DFT results

ZrTa$_2$Pt$_2$Se$_{10}$ (space group P3m1), neutral interstitial Cu, supercell of 45 atoms by r2SCAN+D3(BJ)-ATM => electronic DOS in a window of about ±0.4 eV centered on the Fermi energy 0.218 states/eV per atom
HfTi$_2$Al$_4$ (space group I4/mmm), Al-site In, site fraction 1/16 by DFT (PBEsol) => electronic DOS in a window of about ±0.4 eV centered on the Fermi energy 0.737 states/eV per atom
Ta2GaC MAX phase (space group P63/mmc), Co substituting for Ta, 1 in 16 by DFT (PBEsol) => electronic DOS in a window of about ±0.4 eV centered on the Fermi energy 0.396 states/eV per atom
ScRh$_4$Ga$_3$ (space group R$\bar{3}$m), Rh-site Pd (8-fold site), site fraction 1/16 by hybrid DFT (HSE06) => electronic DOS in a window of about ±0.4 eV centered on the Fermi energy 0.251 states/eV per atom
Y$_2$Rh$_3$Si (space group P6$_3$/mmc), neutral Rh-site vacancy, supercell of 36 atoms by DFT (PBEsol) => electronic DOS in a window of about ±0.4 eV centered on the Fermi energy 0.536 states/eV per atom
Ag5Cu2 (space group C2/m) by r2SCAN+SOC => electronic DOS in a window of about ±0.4 eV centered on the Fermi energy 0.280 states/eV per atom
Ca$_3$Co$_4$Si$_4$ (space group I$\bar{4}$2m), Si-site Sb, site fraction 1/12 by DFT (PBEsol) => electronic DOS in a window of about ±0.4 eV centered on the Fermi energy 0.532 states/eV per atom
Sr$_2$Ni$_3$AuSb$_4$ (space group C222), Sb-site Si (site 1 of 3), site fraction 1/12 by DFT (r2SCAN) => electronic DOS in a window of about ±0.4 eV centered on the Fermi energy 0.484 states/eV per atom
Ti4MoCo3 (space group P4/mmm), Sc substituting for Ti (next to 4 Co, 4 Mo and 6 Ti), 1 in 16 by hybrid DFT (HSE06) => electronic DOS in a window of about ±0.4 eV centered on the Fermi energy 0.634 states/eV per atom
manganese aluminum (space group P4/mmm), Al-site Sb, site fraction 1/16 by DFT (PBEsol) => electronic DOS in a window of about ±0.4 eV centered on the Fermi energy 0.589 states/eV per atom, spin polarization ratio near the Fermi energy -40.93 %, maximum site-projected spin moment 2.300 μB
LaRh$_3$Ga$_2$ (space group P6/mmm) by hybrid DFT (HSE06) => electronic DOS in a window of about ±0.4 eV centered on the Fermi energy 0.393 states/eV per atom
CaYPd6 (space group P4/mmm) by r2SCAN+SOC => electronic DOS in a window of about ±0.4 eV centered on the Fermi energy 0.662 states/eV per atom
Ti$_2$AlC (space group R$\bar{3}$m) by vdW-DF-C09 => electronic DOS in a window of about ±0.4 eV centered on the Fermi energy 0.444 states/eV per atom
Pd$_{12}$AuSn$_3$ (space group P4/mmm), Pd-site Pt (site 2 of 5), site fraction 1/24 by r2SCAN+D3(BJ)+SOC => electronic DOS in a window of about ±0.4 eV centered on the Fermi energy 0.667 states/eV per atom
TaPt9Cu2 (space group P4/mmm), Mo substituting for Ta, 1 in 4 by r2SCAN+D3(BJ)-ATM => electronic DOS in a window of about ±0.4 eV centered on the Fermi energy 0.836 states/eV per atom
Zr3TaS8 (space group R-3m), neutral S interstitial, 24-atom cell by rVV10 => electronic DOS in a window of about ±0.4 eV centered on the Fermi energy 0.348 states/eV per atom
Mg2Ni3Si (space group R-3m) by vdW-DF3-opt2 => electronic DOS in a window of about ±0.4 eV centered on the Fermi energy 0.435 states/eV per atom
TiPt7 (space group C2/m), Sc substituting for Ti, 1 in 4 by DFT (PBEsol) => electronic DOS in a window of about ±0.4 eV centered on the Fermi energy 0.823 states/eV per atom
Hf$_5$Pt$_3$ (space group P6$_3$/mcm), neutral Hf-site vacancy (5-fold site), supercell of 32 atoms by DFT (r2SCAN) => electronic DOS in a window of about ±0.4 eV centered on the Fermi energy 0.818 states/eV per atom
ordered LaGa$_{0.5}$Al$_{3.5}$ (space group P$\bar{4}$m2), neutral Ga antisite on the La site, supercell of 30 atoms by DFT (PBEsol) => electronic DOS in a window of about ±0.4 eV centered on the Fermi energy 0.462 states/eV per atom
MgTi$_4$S$_8$ (space group R$\bar{3}$m) by DFT (LDA) => electronic DOS in a window of about ±0.4 eV centered on the Fermi energy 0.442 states/eV per atom
Sc$_5$N$_4$ (space group R$\bar{3}$m), N-site P (site 1 of 2), 25% P doping by LAK => electronic DOS in a window of about ±0.4 eV centered on the Fermi energy 0.316 states/eV per atom
ordered PtS$_{0.5}$Se$_{0.75}$Te$_{0.75}$ (space group Pm), Te-site I (site 2 of 3), 8.33% I doping by r2SCAN+D3(BJ) => electronic DOS in a window of about ±0.4 eV centered on the Fermi energy 0.286 states/eV per atom
NaPoSe$_2$ (space group I4$_1$/amd) by DFT (r2SCAN) => electronic DOS in a window of about ±0.4 eV centered on the Fermi energy 0.194 states/eV per atom
YRh$_6$Si$_4$ (space group P$\bar{6}$m2) by HISS => electronic DOS in a window of about ±0.4 eV centered on the Fermi energy 0.255 states/eV per atom
Al5S8 (space group F-43m) by r2SCAN+D3(BJ)-ATM => electronic DOS in a window of about ±0.4 eV centered on the Fermi energy 0.400 states/eV per atom
Mg$_4$La$_5$Ag (space group P4/mmm), Ag-site Cu, site fraction 1/4 by r2SCAN+D3(BJ)-ATM => electronic DOS in a window of about ±0.4 eV centered on the Fermi energy 0.994 states/eV per atom
niobium digermanide (space group P3$_2$12) by HISS => electronic DOS in a window of about ±0.4 eV centered on the Fermi energy 0.281 states/eV per atom
Y$_3$NiAl$_3$Ge$_2$ (space group P31m), Ge-site Ga, site fraction 1/6 by r2SCAN+SOC => electronic DOS in a window of about ±0.4 eV centered on the Fermi energy 0.414 states/eV per atom
A15 Mo3Si (space group Pm-3n), Hf substituting for Mo, 8.33% Hf by hybrid DFT (HSE06) => electronic DOS in a window of about ±0.4 eV centered on the Fermi energy 0.378 states/eV per atom
HfPd3Te7Se (space group P3m1), S substituting for Te (site 2 of 7), 1 in 21 by SOGGA => electronic DOS in a window of about ±0.4 eV centered on the Fermi energy 0.444 states/eV per atom
ordered Zr$_{0.5}$Ti$_{0.5}$Ag$_4$ (space group C2/m) by hybrid DFT (HSE06) => electronic DOS in a window of about ±0.4 eV centered on the Fermi energy 0.410 states/eV per atom, Voigt–Reuss–Hill shear modulus 32.46 GPa, modulus of elasticity (Hill average) 87.79 GPa, maximum zone-centre phonon frequency ω$_{max}$ of the modelled cell 212.8 cm⁻¹, ZrAg$_4$–TiAg$_4$ mixing energy (Immm endmembers as reference) 0.041 meV atom⁻¹, Poisson's ratio (Voigt–Reuss–Hill average) 0.352